Computed values

transition state for the gas-phase ligand-exchange reaction HfF$_{4}$ + Si$_{2}$H$_{6}$ → HfHF$_{3}$ + SiH$_{3}$SiH$_{2}$F, singlet pathway | ωB97X-D3(BJ) | magnitude of the imaginary frequency: 202 cm-1 | Hf-Si distance (additional bond between the two reactants): 3.03 Å | Hf-Si Mayer bond order (additional bond between the two reactants): 0.17 | total Hirshfeld charge on the first reactant's atoms: -0.10 e